Q: What does r2SCAN give for TaNb4Cu4Si4 (I4/m, tetragonal)?
A: The avg. Bader vol. (Ta) is 16.0 Å³, the avg. Bader vol. (Nb) is 14.6 Å³, the avg. Bader vol. (Cu) is 12.2 Å³ and the avg. Bader vol. (Si) is 15.5 Å³.

Q: What does r2SCAN give for Mg3Ga8 (Immm, orthorhombic)?
A: The avg. Bader vol. (Mg) is 8.3 Å³ and the avg. Bader vol. (Ga) is 23.6 Å³.

Task: estimate the r2SCAN result for Nb4InC2As (P-6m2, hexagonal).
Answer: avg. Bader vol. (Nb) 13.5 Å³, avg. Bader vol. (In) 24.0 Å³, avg. Bader vol. (C) 11.8 Å³ and avg. Bader vol. (As) 19.6 Å³

Task: estimate the r2SCAN+U+rVV10 result for Rb3TiBr6 (P2_1/c, monoclinic).
Answer: avg. Bader vol. (Rb) 29.0 Å³, avg. Bader vol. (Ti) 10.4 Å³ and avg. Bader vol. (Br) 42.0 Å³